First-principles data

Compound	System	Theory	Remark	Result
perovskite BaTiO3 supercell of 8 formula units with 1 Ti replaced by In and another 1 by Ta	lowest-energy configuration found, relaxed to zero stress, space group Cm	r2SCAN+rVV10	not checked against measurements	average bond length at the Ba sites 2.857 Å; minimum Ba bond distance d_min 2.773 Å; effective coordination number of Ba 11.9; maximum Ba displacement from the ideal position 0.14 Å; average bond length at the Ti sites 1.938 Å; minimum Ti bond distance d_min 1.818 Å
8-formula-unit BaTiO3 perovskite supercell with 4 Bi substituted for Ba and 4 Sc for Ti	single SQS, unstressed, space group Cc (No. 9)	r2SCAN+rVV10	not checked against measurements	average bond length at the Ba sites 2.857 Å; minimum Ba bond distance d_min 2.672 Å; effective coordination number of Ba 10.8; maximum Ba displacement from the ideal position 0.19 Å; average bond length at the Bi sites 2.328 Å; minimum Bi bond distance d_min 2.219 Å